First-principles data

transition-state theory on HSE06-D3(BJ)//r²SCAN+rVV10 run on bare noncrystalline HfO₂, bis(cyclopentadienyl)ruthenium adsorbed, surface cell area 1.19 nm², p = 10 Pa (remark: not checked against measurements; one patch of a glass that a learned potential made) finished: log10 θ_eq of the intact molecule at 250 °C, neglecting reactions = -1.2
rev-vdW-DF2//r²SCAN+rVV10 run on bare TiN(100), MoCl5 adsorbed on a full inhibitor layer of methanesulfonic acid (bound by MeSO3H → CH3SO3* + ½ H2; 5.6 per nm²), 1.78 nm² cell (remark: not checked against measurements; the adsorbed precursor is ionized, so this holds only at about one per cell) finished: adsorption energy for molecular (undissociated) adsorption, negative if favourable = -0.81 eV
transition-state theory on ωB97M-V//r²SCAN+rVV10 run on amorphous SiO2 with 4.1 OH per nm², TiI4 adsorbed on a full inhibitor layer of (dimethylamino)trimethylsilane (bound by SiMe3(NMe2) + H* → SiC3H9* + C2H7N; 2.8 per nm²), less one molecule per cell,, 1.45 nm² cell, gas at 10 Pa (remark: not checked against measurements; one patch of a glass that a learned potential made; the slab has a lower form; with estimated vibrations) finished: log10 θ_eq of the intact molecule at 400 °C, neglecting reactions = -9.6